First-principles data

Q: What does DFT (LDA) give for a neutral Al vacancy defect (site 1 of 8) in Al8PAs5Sb2 (space group Cm) (pure-element reservoirs, 32-atom supercell) (remark: doubtful: it includes the strain energy of another functional's geometry)?
A: The defect formation enthalpy ΔHf is 3.42 eV.